| Compound | System | Functional | Remark | Result |
|---|---|---|---|---|
| amorphous phase of In-Ga-Zn-O with 1:4:1 cation stoichiometry | O atom (neighbours Ga at 1.87 Å (which has 5 O), Ga at 1.90 Å (4 O), Ga at 1.90 Å (3 O); 2.95 Å from the defect) at an O vacancy with one H 2.3 Å away (charge 0; as H on metal; the missing O was bonded to 1 In and 2 Ga; the metals nearest to the vacant site are Ga at 1.7 Å, Ga at 2.0 Å, In at 2.2 Å, Zn at 3.1 Å and Ga at 3.2 Å) | DFT-r2SCAN | not checked against measurements; a learned potential made the glass; this form is never the stable one in HSE06 | ¹⁷O a_iso -68.0 MHz; principal ¹⁷O HFCC (smallest in magnitude) -59.1 MHz; intermediate-magnitude principal component of the oxygen-17 hyperfine interaction -59.5 MHz; ¹⁷O HFC tensor principal value of greatest magnitude -85.5 MHz |
| a free-standing (110) film of 6 cation layers cut from tetragonal (P42/nmc) ZrO2 | indexed on a 3.6 × 3.6 × 5.2 Å cell, bare | r²SCAN+rVV10 | not checked against measurements; it may have no barrier to the lower form; only metastable | ΔE above the lowest-energy configuration found for the same film 149 meV per cation |